{"formula": "gas-phase bond fission of RhOI yielding RhO + I", "xc": "CCSD(T)//ωB97X-D3(BJ)", "remark": "not checked against measurements; some of this molecule's thresholds have a large triples correction", "bond dissociation energy at 0 K [eV]": 2.32}
{"formula": "the gas-phase dissociation GaMe3(NH3) → GaMe2(NH3) + CH3", "xc": "ωB97M-V//ωB97X-D3(BJ)", "remark": "not checked against measurements", "bond dissociation energy at 0 K [eV]": 3.36}
{"formula": "gas-phase bond fission of MoOCl(NH₂) yielding MoCl(NH₂) + O", "xc": "r²SCAN-D4//ωB97X-D3(BJ)", "remark": "not checked against measurements; a ground state's spin is unsure", "bond dissociation energy at 0 K [eV]": 6.62}
{"formula": "gas-phase dissociation AlCl3(py) → AlCl2(py) + Cl", "case": "py: pyridine", "xc": "ωB97M-V//ωB97X-D3(BJ)", "remark": "not checked against measurements", "bond dissociation energy at 0 K [eV]": 5.47}
{"formula": "gas-phase bond fission of CrBr₄ yielding CrBr₃ + Br", "xc": "CCSD(T)//ωB97X-D3(BJ)", "remark": "not checked against measurements; some of this molecule's thresholds have a large triples correction", "bond dissociation energy at 0 K [eV]": 2.04}
{"formula": "gas-phase dissociation TeH(NHMe) → Te(NHMe) + H", "xc": "ωB97M-V//ωB97X-D3(BJ)", "remark": "not checked against measurements", "bond dissociation energy at 0 K [eV]": 2.54}
{"formula": "gas-phase bond fission of GeOCl₂ yielding GeOCl + Cl", "xc": "B2GP-PLYP-D3(BJ)//ωB97X-D3(BJ)", "remark": "not checked against measurements", "bond dissociation energy at 0 K [eV]": 3.52}
{"formula": "gas-phase dissociation Rh(C5Me5)(CO)2 → Rh(CO)2 + C5Me5", "xc": "ωB97M-V//ωB97X-D3(BJ)", "remark": "not checked against measurements", "bond dissociation energy at 0 K [eV]": 3.66}